Compound; Space group; Theory; Colour CIELAB (L*); Colour CIELAB (a*); Colour CIELAB (b*); Colour CIELAB (C*)
Pd5AgBi2; I4/mmm; r²SCAN; 83; -1; 3; 3
Ba2RhPdGa6; R-3m; r²SCAN; 80; -3; 2; 4